Within r2SCAN+U, GaCrO3 [C2/c] is found to have a maximum local magnetic moment of 2.44 μB, a μ_0M_s of 0.00 T and an E(lowest non-FM order) − E(FM) of -5 meV per magnetic atom.
Within HSE06, CuGeAsSe [R3m, no. 160] is found to have a computed E_gap of 0.00 eV.